With DFT-r2SCAN, we obtain for the (001) surface of Sr2RhO3 [Immm] (ending in O over Sr, from the bulk band edges) a valence band maximum below the vacuum level of 2.4 eV.

Calculations on the ordered Ga0.25Al0.75Sb(210) surface [P-43m, #215] (top layer a half layer of GaAl, then 2 Sb, from the bulk band edges) with DFT-HSE06 yield a valence band maximum below the vacuum level of 5.0 eV.

Calculations on the Cu2CaSrAs2(0001) surface [P-3m1, #164] (top layer a half layer of Sr, then CuAs, from the bulk band edges) with DFT-r2SCAN (remark: The ionisation energy lies outside the usual range, so it may be wrong) yield a valence band maximum below the vacuum level of 1.8 eV.

Calculations on the cupric thiocyanate(001) surface [P-1, #2] (top layer S, then C, from the bulk band edges) with DFT-HSE06 yield a valence band maximum below the vacuum level of 7.0 eV.

With r2SCAN+U+rVV10, we obtain for the W2Cs3Cl9(10-11) surface [P63/mmc, #194] (top layer Cl, then Cs, from the bulk band edges) a valence band maximum below the vacuum level of 5.7 eV.

Calculations on the Ca5B3O9F(11-1) surface [Cm, #8] (top layer Ca, then O, from the bulk band edges) with DFT-r2SCAN yield a valence band maximum below the vacuum level of 4.8 eV.

With DFT-r2SCAN, we obtain for the (11-20) surface of NaSr3TaO6 [R-3c] (ending in 2 Sr over 2 O, from the bulk band edges) a valence band maximum below the vacuum level of 3.9 eV.

Calculations on the CoMgBaF6(111) surface [C2/c, #15] (top layer F, then Ba, from the bulk band edges) with DFT-HSE06 yield a valence band maximum below the vacuum level of 6.2 eV.

With DFT-HSE06, we obtain for the Sn7TiO16(110) surface [Immm, #71] (top layer 4 O, then TiSn3, from the bulk band edges) a valence band maximum below the vacuum level of 9.1 eV.

Calculations on the cesium tetrachloroplatinate(110) surface [P4/mmm, #123] (top layer a half layer of Cs, then Cl, from the bulk band edges) with r2SCAN+rVV10 yield a valence band maximum below the vacuum level of 4.5 eV.

With DFT-HSE06, we obtain for the (100) surface of Cu(IO3)2 [P21/m] (ending in O over I and 4 O, from the bulk band edges) a valence band maximum below the vacuum level of 8.3 eV.

With DFT-HSE06, we obtain for the (010) surface of LaAg(SeO4)2 [P-1] (ending in O over O and AgO, from the bulk band edges) a valence band maximum below the vacuum level of 8.0 eV.

With DFT-HSE06, we obtain for the Mg9CuO10(30-1) surface [C2/m, #12] (top layer Mg9CuO10, then Mg9CuO10, from the bulk band edges) a valence band maximum below the vacuum level of 5.2 eV.

With DFT-r2SCAN, we obtain for the KSb4F13(100) surface [I-4, #82] (top layer F, then F, Sb and F, from the bulk band edges) a valence band maximum below the vacuum level of 8.1 eV.

With DFT-HSE06, we obtain for the ordered GeTe0.2Se0.8(510) surface [C2/m, #12] (top layer Ge5TeSe4, then Ge5TeSe4, from the bulk band edges) a valence band maximum below the vacuum level of 4.4 eV.

Calculations on the (001) surface of perovskite YGaO3 [Pnma] (ending in O over 2 O and Y, from the bulk band edges) with DFT-r2SCAN yield a valence band maximum below the vacuum level of 6.2 eV.